{"formula": "peroxide O-O bond arising from self-trapping of holes (net charge +2) in low-density InGaZnO4 glass (ρ = 5.24 g·cm⁻³)", "case": "Fermi level at the conduction band minimum, against the perfect film", "xc": "HSE", "remark": "a learned potential made the glass; not checked against measurements, and a related check on crystals missed", "standard deviation over sites at the top of the valence band of the formation energy (charge +2) [eV]": 0.42}